DFT results

C<sub>12</sub>H<sub>13</sub>NO (space group P2<sub>1</sub>)
functional: r²SCAN+rVV10
bulk-to-shear modulus ratio: 2.15
P-wave velocity V<sub>P</sub>: 3.87 km/s
transverse sound velocity: 2.07 km/s
mean acoustic wave velocity: 2.31 km/s
Debye temperature: 336 K
minimum lattice thermal conductivity κ<sub>min</sub>: 1.1 W/m-K

HoNiGa (space group Pnma)
functional: DFT (r2SCAN)
remark: metallic, and in good metals electrons carry most of the heat
bulk-to-shear modulus ratio: 3.50
P-wave velocity V<sub>P</sub>: 3.89 km/s
transverse sound velocity: 1.77 km/s
mean acoustic wave velocity: 2.00 km/s
Debye temperature: 229 K
minimum lattice thermal conductivity κ<sub>min</sub>: 0.62 W/m-K

Y<sub>5</sub>InSi<sub>2</sub> (space group I4/mcm)
functional: DFT (r2SCAN)
bulk-to-shear modulus ratio: 1.45
P-wave velocity V<sub>P</sub>: 4.88 km/s
transverse sound velocity: 2.93 km/s
mean acoustic wave velocity: 3.24 km/s
Debye temperature: 325 K
minimum lattice thermal conductivity κ<sub>min</sub>: 0.68 W/m-K

Np<sub>2</sub>Tc<sub>3</sub>Si<sub>4</sub> (space group P2<sub>1</sub>/c)
functional: DFT (r2SCAN)
remark: metallic, and in good metals electrons carry most of the heat
bulk-to-shear modulus ratio: 1.81
P-wave velocity V<sub>P</sub>: 5.15 km/s
transverse sound velocity: 2.91 km/s
mean acoustic wave velocity: 3.23 km/s
Debye temperature: 376 K
minimum lattice thermal conductivity κ<sub>min</sub>: 0.93 W/m-K